Computed values

Calculations on orthorhombic Al₂InAs₃(110) surface (space group Cmc2₁) (12.3 Å thick film) with GGA-PBEsol yield a surface energy of 0.63 J m⁻².

Calculations on monoclinic Al₂Cu₄Sr₃(110) surface (space group C2/m) (12.0 Å thick film) with HISS (remark: doubtful: it includes the strain energy of another functional's geometry) yield a surface energy of 0.93 J m⁻².

Calculations on tetragonal Zn₅Ir₄(110) surface (space group I4/mmm) (16.9 Å thick film) with PET-OMat-S (machine-learned potential) yield a surface energy of 2.01 J m⁻².

Calculations on tetragonal NiScC₂(100) surface (space group P4/nmm) (8.3 Å thick film) with HSE (remark: doubtful: it includes the strain energy of another functional's geometry) yield a surface energy of 2.11 J m⁻².

Calculations on rhombohedral W₃V₃Ge₂(101̄0) surface (space group R32) (9.8 Å thick film) with HSE (remark: doubtful: it includes the strain energy of another functional's geometry) yield a surface energy of 2.90 J m⁻².

With r²SCAN+rVV10, we obtain for the (010) surface plane of orthorhombic magnesium carbodiimide (MgCN₂) (space group Pnma) (8.1 Å thick film) a surface energy of 0.98 J m⁻².

With PET-MAD-S 1.6 (machine-learned potential), we obtain for rhombohedral SnPd₄Sc₂Mg(112̄0) surface (space group R3̄m) (9.1 Å thick film) a surface energy of 1.23 J m⁻².

With HSE, we obtain for cubic Al₂RhIr(110) surface (space group Fm3̄m) (10.5 Å thick film) (remark: doubtful: it includes the strain energy of another functional's geometry) a surface energy of 2.12 J m⁻².

With r²SCAN, we obtain for orthorhombic WYN₂(001) surface (space group Pnma) (10.4 Å thick film) a surface energy of 2.42 J m⁻².

Calculations on the (010) surface of GeSiN2O (space group Cc) (11.3 Å film) with HSE yield a surface energy of 1.98 J m⁻².

Calculations on monoclinic Ga₂Si₂O₇(110) surface (space group C2/m) (14.5 Å thick film) with r²SCAN yield a surface energy of 0.67 J m⁻².

Calculations on tetragonal Ag₈Sc(110) surface (space group I4/mmm) (6.1 Å thick film) with BLYP yield a surface energy of 0.58 J m⁻².

With PET-OMAD-S (machine-learned potential), we obtain for trigonal Ga₃AuSc₂(112̄0) surface (space group P3m1) (8.6 Å thick film) a surface energy of 1.40 J m⁻².

With GGA-PBEsol, we obtain for the (11-20) surface of SrY2S3 (space group P-3m1) (7.9 Å film) a surface energy of 1.10 J m⁻².

With PET-OMAD-S+D3(BJ) (machine-learned potential), we obtain for the (010) surface of Mg2Cd2STe3 (space group Cm) (11.1 Å film) a surface energy of 0.53 J m⁻².

Calculations on monoclinic SnPb₃Se₂Te₂(010) surface (space group Cm) (11.0 Å thick film) with TM (remark: doubtful: it includes the strain energy of another functional's geometry) yield a surface energy of 0.42 J m⁻².